Computed values

RPBE on rescaled PBEsol geometries run on Co (space group Fm-3m), (335) surface plane, stepped surface with (111) terraces, unreconstructed (remark: not checked against measurements) finished: work function = 4.46 eV [observed: Co (fcc, Fm-3m): work function 5 eV]